initially unpassivated niobium (110) surface with oxygen adsorbed to an areal density of 3.3 atoms/nm² (simulation cell with a 0.92 nm² cross-section parallel to the surface) was studied in r2SCAN+rVV10 (remark: from a provisional projection), where its mean ICOHP of the intact Nb–Nb back bonds before modification, for surface Nb bonded to 1 O of the added atoms equals -2.13 eV and its final-state average ICOHP of the unbroken back bonds to Nb of surface Nb atoms having 1 added O neighbors equals -1.90 eV.